CaLaO4(010) surface (space group Cm, No. 8), 4.0 Å thick layer | HLE17 | density of states within about 0.2 eV of the Fermi level 1.281 states/eV per atom
In2AlSb3(010) surface (space group Cmc2_1, No. 36), 9.1 Å thick layer | GGA-PBEsol (remark: doubtful) | density of states within about 0.2 eV of the Fermi level 0.418 states/eV per atom
Au5Zn2Al2 (space group C2/m), (001) surface, 10.4 Å film | HSE | density of states within about 0.2 eV of the Fermi level 0.215 states/eV per atom
Sc3NiAl3Si2(10-10) surface (space group P-62m, No. 189), 22.7 Å thick layer | HSE | density of states within about 0.2 eV of the Fermi level 0.303 states/eV per atom
VRuAg2 (space group P4/nmm, No. 129) | HSE | density of states within about 0.2 eV of the Fermi level 0.435 states/eV per atom
IrRh2Ni2Al5 (space group R3m), (11-20) surface, 4.2 Å film | GGA-PBEsol | density of states within about 0.2 eV of the Fermi level 0.527 states/eV per atom
Ge2Te3 (space group R-3m) | LDA | density of states within about 0.2 eV of the Fermi level 0.553 states/eV per atom
CoPtSi2 (space group P21), (001) surface, 14.1 Å film | GGA-PBEsol | density of states within about 0.2 eV of the Fermi level 0.342 states/eV per atom
Cu4Al, (110) film, about 12 Å thick ({210} on the underlying cubic axes) | HSE | density of states within about 0.2 eV of the Fermi level 0.242 states/eV per atom
LaAlGe2 (space group Cmcm, No. 63) | HSE | density of states within about 0.2 eV of the Fermi level 0.307 states/eV per atom
La3Pd2Sn4(010) surface (space group C2/m, No. 12), 7.0 Å thick layer | r²SCAN | density of states within about 0.2 eV of the Fermi level 0.897 states/eV per atom
ZrMnGe(010) surface (space group Pnma, No. 62), 7.4 Å thick layer | rev-vdW-DF2 | density of states within about 0.2 eV of the Fermi level 0.883 states/eV per atom | spin polarisation near the Fermi level -4.15 % | largest spin moment on one atom 3.144 μB
Sc2Mn2CSi2 (space group I4/mmm) | LDA | density of states within about 0.2 eV of the Fermi level 0.884 states/eV per atom | spin polarisation near the Fermi level 18.98 % | largest spin moment on one atom 2.185 μB
Fe3Pt2Pd, (101) thin film, ~10 Å slab cut parallel to {301} of the tetragonal parent structure, with Ag occupying the outermost Pt sites | v2-sregTM | density of states within about 0.2 eV of the Fermi level 0.639 states/eV per atom | spin polarisation near the Fermi level -49.87 % | largest spin moment on one atom 3.088 μB
FeCo5Pd2 (space group P3m1, No. 156) | HSE12 (remark: doubtful: the cells may be in different spin or electronic states, so their differences needn't come from the stated change) | density of states within about 0.2 eV of the Fermi level 0.282 states/eV per atom | spin polarisation near the Fermi level -34.40 % | largest spin moment on one atom 3.378 μB
CoNi (space group P-6m2, No. 187) | LDA (VWN) | density of states within about 0.2 eV of the Fermi level 1.048 states/eV per atom | mean Fermi velocity 3.099 10⁵ m/s | spin polarisation near the Fermi level -70.10 % | largest spin moment on one atom 1.659 μB [experiment: CoNi (Fm-3m): ordered moment 1.8 μB (for Co, neutron diffraction)]
Co3Pt4Cu(110) surface (space group P4/mmm, No. 123), 5.7 Å thick layer | optB88-vdW | density of states within about 0.2 eV of the Fermi level 1.457 states/eV per atom | spin polarisation near the Fermi level -63.55 % | largest spin moment on one atom 2.069 μB
ordered AgTe0.5S0.5(110) surface (space group Cmc2_1, No. 36), 12.2 Å thick layer | vdW-DF3-opt1 | density of states within about 0.2 eV of the Fermi level 0.153 states/eV per atom
MgSn5(10-10) surface (space group P-62m, No. 189), 9.8 Å thick layer | BEEF-vdW | density of states within about 0.2 eV of the Fermi level 0.498 states/eV per atom
La2RuPd(110) surface (space group Fm-3m, No. 225), 10.1 Å thick layer | mBEEF | density of states within about 0.2 eV of the Fermi level 0.586 states/eV per atom
Pd7SnP2(110) surface (space group Fmmm, No. 69), 7.9 Å thick layer | BEEF-vdW | density of states within about 0.2 eV of the Fermi level 0.423 states/eV per atom
BaRuPF(101) surface (space group P4/nmm, No. 129), 11.2 Å thick layer | EV93 | density of states within about 0.2 eV of the Fermi level 0.316 states/eV per atom
Nb5Pd4As4, (110) film, about 7 Å thick, with Ni for the outermost Pd | optB88-vdW | density of states within about 0.2 eV of the Fermi level 0.475 states/eV per atom
Y4RuNi3 (space group P4/mmm, No. 123) | r2SCAN-L | density of states within about 0.2 eV of the Fermi level 0.550 states/eV per atom